DFT results

Crystal  Symmetry  Functional  Calculated band gap [eV]
triclinic BaAu₂GeSe₃S  P1  HSE06 hybrid DFT  1.25
perovskite mercury titanate  R-3c  HSE06 hybrid DFT  2.79
trigonal CsLiUCl₆  P312  HSE06 hybrid DFT  3.30
CuNiSbS3  P212121  HSE06 hybrid DFT  1.42
monoclinic RaLaBr₅  C2/c  HSE06 hybrid DFT  4.52
Rb3AuBr6  Immm  HSE06 hybrid DFT  1.57
Ba7CuAu4  Cm  r2SCAN meta-GGA  0.00
tetragonal Sr₂IrSnN  P4/mmm  HSE06 hybrid DFT  0.00
monoclinic ordered BaTe₀.₅Se₀.₂₅S₀.₂₅  P2/m  HSE06 hybrid DFT  2.35
hexagonal Ca(BF₄)₃  P6₃/m  HSE06 hybrid DFT  0.00
monoclinic Rb₃Sr₂PaTe₆  C2/m  HSE06 hybrid DFT  2.37
monoclinic La₄RuSe₃  P2/c  r2SCAN+rVV10  0.00